Relaxed structures from a DFT study of S on As's site at the As core of the 30° Shockley partial in AlAs (F-43m)

They can include metastable forms and reference structures, such as a clean host or a free molecule. Learned potentials proposed many of the starting structures, and made any amorphous part.

The defect in the dipole's cell (Al288As287S, charge -2, net moment 1 μB), relaxed in r2SCAN:
576
Lattice="21.4726 -19.6914 0.9582 20.3661 19.6914 -0.876 0 0 16.0645" pbc="T T T"
As 12.515 9.411 -0.378
Al 14.85 10.224 -0.254
Al 28.778 10.268 -0.311
As 17.215 6.134 -0.209
As 24.192 6.138 -0.176
Al 19.539 6.949 -0.174
Al 26.503 6.961 -0.23
As 19.519 9.409 -0.185
As 26.475 9.418 -0.231
Al 21.84 10.23 -0.179
As 14.877 12.689 -0.227
Al 24.166 13.517 -0.168
Al 24.258 3.68 -0.121
As 21.848 12.688 -0.14
Al 17.21 13.506 -0.149
As 17.272 15.966 -0.058
As 24.201 15.972 -0.089
Al 19.606 16.803 -0.031
As 12.843 -0.439 0.069
Al 12.972 -2.891 0.249
Al 26.907 -2.864 0.221
As 29.342 -6.958 0.382
Al 10.727 -6.188 0.442
As 10.706 -3.756 0.449
As 31.69 -3.601 0.37
Al 31.67 -6.088 0.473
As 8.409 -6.982 0.603
Al 6.147 -2.867 0.756
Al 34.046 -2.822 0.829
As 6.245 -0.414 0.941
Al 3.979 0.418 0.952
As 41.252 -0.426 1.082
Al 38.963 0.41 1.139
As 34.208 -0.377 1.23
As 4.252 2.873 1.216
Al 6.634 3.62 1.303
As 6.668 6.104 1.379
Al 34.544 3.751 1.48
As 34.586 6.2 1.514
As 32.235 3.023 1.637
Al 9.007 6.917 1.551
Al 11.347 10.258 1.607
As 11.437 2.804 1.68
As 13.708 6.131 1.707
Al 29.956 7.022 1.658
As 29.94 9.466 1.676
Al 13.748 3.663 1.786
Al 27.724 3.689 1.828
As 20.71 6.133 1.84
As 27.665 6.15 1.771
Al 16.036 6.948 1.787
Al 23.026 6.952 1.832
As 16.025 9.411 1.766
As 22.998 9.408 1.825
Al 18.353 10.228 1.821
Al 25.313 10.231 1.787
As 25.308 12.683 1.824
As 9.456 -0.549 1.908
As 30.078 -0.43 1.919
As 18.458 2.86 1.883
As 25.421 2.861 1.892
Al 20.773 3.675 1.898
As 18.369 12.689 1.859
Al 20.695 13.513 1.878
Al 23.072 16.811 1.944
As 16.288 -0.415 2.041
As 23.256 -0.423 2.033
Al 18.589 0.404 2.021
Al 25.56 0.403 2.001
As 20.746 15.972 1.966
Al 11.635 0.352 2.071
As 18.754 -16.817 2.213
Al 21.074 -15.99 2.179
Al 21.14 -6.15 2.246
As 21.081 -3.693 2.172
Al 16.421 -2.87 2.184
Al 23.396 -2.878 2.178
As 21.144 -13.527 2.252
Al 16.529 -12.688 2.308
Al 23.471 -12.712 2.263
As 16.533 -10.234 2.328
As 23.493 -10.249 2.284
Al 18.846 -9.421 2.284
Al 25.824 -9.441 2.33
As 18.825 -6.964 2.261
As 25.814 -6.978 2.296
Al 14.177 -6.15 2.327
As 14.128 -3.698 2.266
As 28.098 -3.693 2.269
Al 30.42 -2.833 2.306
Al 32.21 0.67 2.304
Al 11.893 -9.424 2.443
Al 28.142 -6.153 2.366
As 30.497 -10.288 2.466
As 11.874 -6.978 2.45
As 32.84 -6.951 2.513
Al 9.544 -2.864 2.458
Al 7.251 -6.178 2.633
Al 35.184 -6.163 2.729
As 7.263 -3.744 2.716
As 35.238 -3.7 2.819
Al 37.594 -2.889 2.917
As 2.844 -0.416 2.966
Al 0.556 0.415 3.032
Al 7.539 0.371 2.969
As 37.809 -0.433 3.126
Al 35.512 0.372 3.222
As 7.807 2.825 3.335
As 35.662 2.854 3.447
Al 33.431 7.013 3.537
Al 10.18 3.584 3.614
As 10.181 6.077 3.591
As 12.515 9.416 3.639
Al 31.142 3.832 3.676
As 31.102 6.265 3.663
Al 12.509 6.935 3.691
Al 28.782 10.258 3.705
As 14.956 2.856 3.824
As 28.888 2.862 3.825
As 17.217 6.135 3.809
As 24.193 6.137 3.838
Al 19.54 6.95 3.843
Al 26.504 6.964 3.784
As 19.519 9.409 3.831
As 26.474 9.418 3.784
Al 14.849 10.232 3.763
Al 21.841 10.23 3.838
As 14.871 12.699 3.792
Al 24.168 13.516 3.848
As 21.947 2.857 3.915
Al 17.275 3.675 3.875
Al 24.254 3.678 3.892
As 21.848 12.689 3.876
Al 17.206 13.511 3.87
As 24.206 15.974 3.93
As 19.78 -0.418 4.034
As 26.689 -0.423 4.042
Al 15.116 0.4 4.043
Al 22.081 0.4 4.024
Al 28.991 0.384 3.963
As 17.262 15.971 3.967
Al 19.597 16.805 3.987
As 12.83 -0.434 4.103
As 22.224 -16.813 4.177
Al 17.599 -15.996 4.235
Al 24.564 -15.993 4.187
As 17.6 -3.692 4.193
As 24.577 -3.701 4.208
Al 19.904 -2.873 4.167
Al 26.897 -2.871 4.244
As 17.67 -13.53 4.301
As 24.632 -13.529 4.27
Al 19.986 -12.708 4.267
Al 26.976 -12.735 4.335
As 27.002 -10.26 4.348
As 20.004 -10.246 4.289
Al 15.372 -9.418 4.344
Al 22.325 -9.431 4.288
As 15.349 -6.967 4.325
As 22.309 -6.971 4.263
Al 24.634 -6.16 4.289
Al 17.656 -6.147 4.266
Al 12.954 -2.883 4.275
As 13.063 -10.235 4.429
As 29.346 -6.954 4.398
As 31.704 -3.592 4.382
Al 29.335 -9.435 4.451
Al 10.71 -6.159 4.472
Al 31.675 -6.083 4.487
As 10.669 -3.715 4.469
As 8.405 -6.992 4.619
Al 6.162 -2.884 4.758
Al 34.083 -2.852 4.832
As 6.304 -0.425 4.938
Al 32.277 0.67 4.893
Al 4.026 0.418 4.981
As 41.218 -0.422 5.104
Al 38.922 0.41 5.171
As 4.251 2.878 5.235
As 34.413 -0.443 5.264
Al 6.615 3.67 5.318
As 6.661 6.139 5.401
Al 34.566 3.758 5.476
As 34.593 6.205 5.524
Al 9.008 6.925 5.568
Al 11.347 10.262 5.624
As 11.414 2.802 5.684
As 32.277 3.002 5.655
As 13.702 6.124 5.724
Al 29.951 7.025 5.69
As 29.939 9.465 5.701
Al 13.74 3.654 5.798
Al 27.714 3.69 5.817
As 27.66 6.15 5.785
Al 16.032 6.945 5.802
Al 23.029 6.951 5.848
As 16.023 9.409 5.78
As 22.997 9.407 5.842
Al 18.351 10.225 5.836
Al 25.313 10.226 5.804
As 25.304 12.677 5.843
As 18.467 2.861 5.9
As 25.413 2.859 5.905
Al 20.779 3.676 5.915
As 20.713 6.134 5.857
As 18.369 12.685 5.873
Al 20.694 13.511 5.892
As 16.331 -0.42 6.045
As 30.272 -0.364 5.961
Al 18.619 0.405 6.031
Al 25.526 0.401 6.029
As 20.744 15.97 5.978
Al 23.068 16.811 5.957
As 23.231 -0.427 6.054
Al 11.643 0.366 6.102
As 18.744 -16.817 6.229
Al 21.067 -15.99 6.194
As 21.076 -3.694 6.189
Al 16.431 -2.875 6.194
Al 23.391 -2.881 6.196
As 21.142 -13.527 6.267
Al 16.534 -12.685 6.322
Al 23.47 -12.708 6.278
As 16.534 -10.232 6.344
As 23.495 -10.245 6.3
Al 18.847 -9.42 6.3
Al 25.828 -9.437 6.346
As 18.823 -6.964 6.277
As 25.823 -6.97 6.311
Al 14.183 -6.16 6.338
Al 21.137 -6.151 6.263
As 14.14 -3.711 6.268
As 28.122 -3.672 6.282
Al 30.45 -2.796 6.319
Al 11.897 -9.444 6.45
As 11.886 -7.007 6.444
Al 28.152 -6.139 6.381
As 30.498 -10.282 6.484
As 32.838 -6.947 6.53
Al 9.561 -2.97 6.554
Al 7.248 -6.191 6.651
As 7.251 -3.755 6.74
Al 35.181 -6.16 6.756
As 35.226 -3.697 6.86
Al 37.579 -2.879 6.943
As 9.587 -0.59 6.904
As 2.839 -0.415 6.966
Al 0.556 0.417 7.032
Al 7.418 0.397 7.001
As 37.763 -0.42 7.179
Al 35.464 0.435 7.306
As 7.785 2.839 7.337
As 35.66 2.895 7.474
Al 10.173 3.576 7.632
As 10.177 6.071 7.607
Al 33.43 7.001 7.553
Al 31.12 3.763 7.669
As 31.112 6.212 7.671
Al 12.505 6.933 7.706
As 12.514 9.414 7.655
Al 28.775 10.255 7.723
As 14.963 2.853 7.835
As 28.852 2.885 7.831
As 17.219 6.138 7.824
Al 26.502 6.955 7.803
As 19.518 9.41 7.847
As 26.471 9.409 7.802
Al 14.85 10.225 7.778
As 14.877 12.69 7.806
Al 29.024 0.434 7.914
As 21.95 2.856 7.935
Al 17.278 3.678 7.888
Al 24.258 3.678 7.911
As 24.19 6.134 7.857
Al 19.541 6.951 7.858
Al 21.84 10.229 7.854
As 21.844 12.688 7.893
Al 17.211 13.507 7.884
Al 24.162 13.514 7.864
As 24.194 15.97 7.946
As 26.723 -0.414 8.03
Al 15.185 0.398 8.048
As 17.271 15.967 7.975
Al 19.606 16.804 8.002
As 12.927 -0.445 8.087
As 19.774 -0.418 8.064
Al 22.075 0.399 8.052
As 22.22 -16.811 8.191
Al 24.558 -15.99 8.204
As 17.598 -3.694 8.212
As 24.584 -3.697 8.222
Al 19.903 -2.874 8.185
Al 17.607 -15.988 8.258
As 17.671 -13.524 8.319
As 24.63 -13.526 8.286
Al 19.989 -12.706 8.284
As 20.007 -10.244 8.305
Al 22.328 -9.429 8.305
As 15.346 -6.972 8.343
As 22.313 -6.968 8.278
Al 24.637 -6.157 8.305
Al 17.654 -6.149 8.284
Al 12.981 -2.9 8.28
Al 26.906 -2.865 8.253
Al 26.971 -12.726 8.361
As 26.999 -10.255 8.37
Al 15.368 -9.424 8.362
As 29.343 -6.955 8.415
As 31.691 -3.599 8.403
As 13.057 -10.242 8.45
Al 29.333 -9.435 8.469
Al 10.744 -6.254 8.488
Al 31.671 -6.086 8.506
As 10.741 -3.846 8.491
As 8.408 -7 8.635
Al 6.14 -2.873 8.773
Al 34.046 -2.821 8.862
As 6.209 -0.413 8.974
Al 3.955 0.423 9.012
As 41.256 -0.425 9.118
Al 38.966 0.41 9.173
As 34.209 -0.376 9.261
As 4.237 2.879 9.253
Al 6.609 3.656 9.338
As 6.659 6.129 9.422
Al 34.544 3.751 9.512
As 34.586 6.2 9.547
Al 9.005 6.919 9.585
Al 11.346 10.258 9.641
As 11.432 2.801 9.694
As 32.235 3.022 9.67
As 13.706 6.128 9.737
Al 29.956 7.017 9.692
As 29.941 9.459 9.712
Al 13.748 3.66 9.807
As 27.664 6.147 9.805
Al 16.034 6.947 9.818
As 16.024 9.41 9.798
Al 25.313 10.228 9.818
As 18.461 2.86 9.916
As 25.421 2.859 9.925
Al 20.775 3.676 9.931
Al 27.723 3.686 9.861
As 20.711 6.134 9.873
Al 23.027 6.951 9.865
As 22.997 9.408 9.858
Al 18.352 10.227 9.854
As 18.368 12.688 9.893
As 25.306 12.679 9.855
Al 20.694 13.512 9.911
As 9.521 -0.602 10.011
As 30.078 -0.43 9.952
Al 25.559 0.402 10.035
As 20.744 15.971 10
Al 23.069 16.81 9.978
As 16.321 -0.42 10.089
As 23.255 -0.424 10.067
Al 11.704 0.357 10.051
Al 18.611 0.405 10.063
As 18.754 -16.817 10.247
Al 21.073 -15.989 10.214
As 21.081 -3.693 10.205
Al 16.436 -2.875 10.217
Al 23.397 -2.879 10.211
As 21.144 -13.527 10.285
Al 16.529 -12.689 10.341
Al 23.471 -12.711 10.298
As 23.493 -10.249 10.318
Al 18.846 -9.421 10.316
As 18.825 -6.965 10.293
As 25.814 -6.978 10.331
Al 21.14 -6.151 10.278
As 14.146 -3.711 10.291
As 28.097 -3.693 10.302
Al 30.419 -2.833 10.339
Al 32.21 0.669 10.336
As 16.533 -10.234 10.361
Al 25.824 -9.442 10.368
Al 14.186 -6.163 10.36
Al 28.141 -6.153 10.399
As 30.497 -10.287 10.501
Al 11.901 -9.452 10.483
As 11.892 -7.016 10.496
As 32.839 -6.95 10.546
Al 9.566 -2.96 10.468
Al 7.25 -6.186 10.66
As 7.259 -3.749 10.739
Al 35.183 -6.162 10.762
As 35.238 -3.7 10.851
Al 37.593 -2.889 10.95
As 2.838 -0.418 11.022
Al 7.52 0.357 10.969
Al 0.552 0.415 11.075
As 37.808 -0.433 11.158
Al 35.511 0.372 11.254
As 7.807 2.809 11.343
As 35.661 2.854 11.48
Al 10.178 3.567 11.638
As 10.181 6.063 11.623
Al 33.433 7.008 11.575
Al 31.142 3.831 11.71
As 31.103 6.264 11.697
Al 12.507 6.927 11.722
As 12.514 9.409 11.672
Al 28.782 10.258 11.737
As 17.215 6.133 11.84
Al 26.504 6.965 11.817
As 26.475 9.42 11.817
Al 14.847 10.228 11.795
As 14.87 12.696 11.824
As 14.951 2.85 11.851
As 21.948 2.857 11.949
As 28.888 2.862 11.858
Al 17.273 3.673 11.906
Al 24.255 3.679 11.925
As 24.194 6.138 11.871
Al 19.539 6.949 11.875
As 19.519 9.408 11.863
Al 21.841 10.231 11.871
As 21.851 12.689 11.909
Al 17.205 13.508 11.903
Al 24.171 13.518 11.879
Al 28.99 0.383 11.996
As 17.26 15.969 12
As 24.212 15.975 11.96
Al 19.595 16.803 12.021
As 12.836 -0.446 12.119
As 19.786 -0.418 12.079
As 26.689 -0.423 12.076
Al 15.126 0.396 12.072
Al 22.085 0.401 12.062
As 22.222 -16.813 12.214
Al 24.562 -15.993 12.229
As 17.605 -3.694 12.231
As 24.577 -3.701 12.242
Al 19.908 -2.874 12.202
Al 17.598 -15.996 12.269
As 17.669 -13.53 12.334
As 24.631 -13.529 12.308
Al 19.985 -12.708 12.3
As 20.003 -10.246 12.322
Al 22.325 -9.431 12.322
As 22.309 -6.97 12.296
Al 24.633 -6.159 12.323
Al 17.66 -6.149 12.302
Al 12.976 -2.898 12.292
Al 26.897 -2.871 12.277
Al 26.975 -12.738 12.386
As 27.001 -10.263 12.39
Al 15.374 -9.421 12.38
As 15.353 -6.969 12.363
As 29.345 -6.956 12.431
As 31.703 -3.593 12.414
As 13.067 -10.242 12.474
Al 29.334 -9.437 12.486
Al 10.722 -6.188 12.504
Al 31.674 -6.084 12.52
As 10.697 -3.745 12.491
As 8.407 -6.988 12.649
Al 6.163 -2.87 12.779
Al 34.081 -2.853 12.864
Al 32.276 0.669 12.925
As 6.34 -0.418 12.997
Al 4.049 0.411 13.027
As 41.21 -0.423 13.141
Al 38.916 0.41 13.206
As 34.412 -0.444 13.296
As 4.262 2.871 13.27
Al 6.64 3.621 13.359
As 6.671 6.102 13.442
Al 34.566 3.756 13.511
As 34.594 6.203 13.562
Al 9.009 6.914 13.6
As 11.395 2.761 13.723
As 32.277 3.001 13.688
Al 29.951 7.029 13.723
As 29.939 9.469 13.735
Al 11.346 10.257 13.655
Al 13.731 3.63 13.83
Al 27.715 3.692 13.85
As 13.692 6.105 13.754
As 27.661 6.152 13.818
Al 16.025 6.934 13.834
As 16.019 9.4 13.812
Al 25.32 10.239 13.836
As 18.463 2.861 13.932
As 25.414 2.861 13.937
Al 20.778 3.677 13.947
As 20.714 6.136 13.889
Al 23.031 6.956 13.88
As 23.004 9.414 13.874
Al 18.348 10.221 13.868
As 18.369 12.682 13.905
As 25.32 12.696 13.874
Al 20.694 13.509 13.924
As 30.272 -0.365 13.994
As 20.747 15.968 14.009
Al 23.071 16.808 13.987
As 16.315 -0.419 14.087
As 23.234 -0.426 14.091
Al 11.637 0.322 14.114
Al 18.61 0.405 14.069
Al 25.528 0.403 14.063
Al 21.066 -15.99 14.23
As 21.078 -3.694 14.225
Al 16.432 -2.874 14.229
Al 23.392 -2.88 14.23
S 9.544 -0.64 14.175
As 18.742 -16.818 14.263
As 21.141 -13.527 14.301
Al 23.468 -12.708 14.314
As 23.495 -10.245 14.334
Al 18.847 -9.42 14.334
As 18.824 -6.964 14.313
As 25.822 -6.97 14.345
Al 21.138 -6.151 14.297
As 14.139 -3.705 14.305
As 28.122 -3.672 14.315
Al 16.534 -12.685 14.356
As 16.535 -10.231 14.38
Al 25.827 -9.437 14.382
Al 14.185 -6.157 14.373
Al 28.152 -6.139 14.414
Al 30.449 -2.797 14.351
As 30.498 -10.291 14.516
Al 11.897 -9.439 14.491
As 11.886 -6.999 14.491
Al 9.58 -2.92 14.526
As 32.836 -6.951 14.562
Al 7.266 -6.162 14.681
Al 35.179 -6.162 14.788
As 7.273 -3.709 14.767
As 35.224 -3.699 14.892
Al 37.577 -2.881 14.975
As 2.836 -0.42 14.993
Al 7.597 0.297 15.077
Al 0.555 0.417 15.062
As 37.758 -0.421 15.212
Al 35.46 0.434 15.339
As 7.845 2.764 15.373
As 35.66 2.893 15.508
As 10.184 6.068 15.639
Al 33.429 7.005 15.587
Al 10.197 3.577 15.685
Al 31.12 3.765 15.701
As 31.112 6.215 15.703
Al 12.509 6.93 15.74
Al 29.026 0.435 15.947
As 14.952 2.852 15.87
As 28.853 2.886 15.864
Al 17.272 3.674 15.92
As 21.95 2.857 15.967
As 19.769 -0.418 16.097
As 26.726 -0.413 16.063
Al 15.124 0.397 16.069
Al 22.071 0.4 16.085
As 22.225 -16.812 16.223
Al 24.567 -15.993 16.236
As 17.594 -3.691 16.248
Al 19.9 -2.873 16.219
Al 17.605 -15.988 16.291
As 24.632 -13.529 16.318
Al 19.988 -12.706 16.317
As 20.007 -10.244 16.338
Al 22.327 -9.428 16.338
As 22.313 -6.968 16.311
Al 24.637 -6.155 16.337
Al 17.653 -6.147 16.318
As 24.585 -3.695 16.255
As 17.671 -13.525 16.352
Al 26.977 -12.739 16.391
As 27.001 -10.265 16.4
Al 15.368 -9.42 16.396
As 15.344 -6.967 16.38
As 13.056 -10.237 16.488
Al 29.333 -9.439 16.5
